Simulation summary

optB88-vdW//rev-vdW-DF2 predicts that the reaction Ru(Me-amd)(CO)* → Ru(CO)* + Me-amd* on Ru(10-15) precovered with 11.8 O per nm² (1.35 nm² cell, Me-amd: N,N'-dimethylacetamidinate) (remark: the same calculation in rev-vdW-DF2 missed its lab check on clean surfaces' barriers; the saddle has no imaginary mode on a rigid slab; the search may have missed a lower arrangement of the layer; DFT didn't follow the whole path; it binds differently on the clean surface) has a ΔΔE_TS (covered − clean, each vs. gas phase) of 2.95 eV.